Simulation summary

crystal, space group, method, computed least direct gap [eV]
Sn2Sb2Te5, P-3m1, hybrid DFT (HSE06), 0.44